DFT results

With r2SCAN, we obtain for interstitial H near the interface of Al2O3 on Al0.25Ga0.75N(0001) (4.8 Å into the amorphous Al2O3 from interface 1, the Ga face, (0001), of Al0.25Ga0.75N against Al2O3, bonded to 1 O at charge +1, bonded to 1 Al at charge -1) (remark: one site in one model; one charge is only metastable; the H stays a proton, with its electrons on the stack's own atoms; the same calculation in HSE06 missed its lab check) an ε(+1/0) − E_VBM, Al0.25Ga0.75N of 4.03 eV.